Computed values

tetragonal Ba2NiAs2 in I4/mmm; PET-OMat-S (machine-learned potential); elastic constant C11 54.44 GPa; elastic constant C12 30.66 GPa; elastic constant C13 2.31 GPa; elastic constant C33 67.39 GPa; elastic constant C44 -6.02 GPa
Rb2TiWN4 in I-4, -1% biaxial strain in the (001) plane; SCAN+rVV10; hole mass (harmonic mean over directions) 0.688 m_e
tetragonal RbMnSb in P4/nmm; LMBJ; net moment 0.00 μB/atom
ZrTiPd2Cu2Al2 in P-4m2, +0.75% uniaxial strain along [001]; DFT (r2SCAN); mean transverse strain -0.308 %
tetragonal Ti3Au2In in P4/mmm, at 8 gigapascals; PET-OMat-S (machine-learned potential); volume 16.8 Å³/atom
orthorhombic Mg3MoN3 in Cmcm, (001)-plane biaxial strain: +1.6%, cell clamped out of plane; rSCAN; density of states within about 0.4 eV of the Fermi level 0.112 states/eV per atom
tetragonal SrScSb in I4/mmm; LAK; density of states within about 0.2 eV of the Fermi level 1.148 states/eV per atom
trigonal Co3Pd2Fe3 in P3m1, at the lattice parameters of Co3Pd2Ge3; hybrid DFT (HSE06); net moment 2.05 μB/atom
TaNb9 in P4/mmm, +2% biaxial strain in the (001) plane; DFT (r2SCAN); mean in-plane stress, positive in tension 3.982 GPa
orthorhombic Co2Au3In2Bi in Pmm2, at 12 gigapascals; DFT (r2SCAN); net moment 0.36 μB/atom
rhombohedral Cd6ZnS3Te4 in R3m; hybrid DFT (HSE06); calculated smallest direct gap 0.915 eV
W3ReMn8 in P3m1; SCAN; energy of formation 0.12 eV/atom
tetragonal ordered Si0.5Ge0.5O2 in I-4; vdW-DF2; calculated band gap 4.04 eV
monoclinic Ca3MgZn2N2Sb2 in Pm; DFT (r2SCAN); volume 20.8 Å³/atom
tetragonal niobium dioxide (NbO2) in I41/amd; DFT-PBEsol; density of states within about 0.2 eV of the Fermi level 0.248 states/eV per atom; shear modulus (Hill average) 102.7 GPa; Young's modulus (Hill average) 263.2 GPa; energy relative to the I41/a structure 18.52 meV/atom; Poisson's ratio (Hill average) 0.282; longitudinal speed of sound in a polycrystal 7.541 km/s; vs measured: NbO2 (tetragonal, I41/a): shear modulus 97.19 GPa (296 K, Hill average from single-crystal constants, ultrasonic pulse), Poisson's ratio 0.318 (298 K, Hill average from single-crystal constants, ultrasonic pulse), longitudinal speed of sound 7.877 km/s (298 K, Hill average from single-crystal constants, ultrasonic pulse)
trigonal SnHfWS6 in P3m1; rev-vdW-DF2; energy of formation -0.90 eV/atom